Simulation summary

Task: estimate the r2SCAN+rVV10 result for Co$_3$Se$_4$ (tricobalt tetraselenide) (P$\bar{3}$m1, no. 164).
Answer: total magnetic moment per atom 0.00 Bohr magnetons per atom

Q: What does DFT-r2SCAN give for the (110) facet of NaBiCd$_4$O$_{10}$B$_2$ (Pnma, no. 62)?
A: The surface energy is 0.79 J/m².